Computed values

HSE gives a sheet of Hf2S3Se a calculated VBM–CBM gap of 1.8 eV.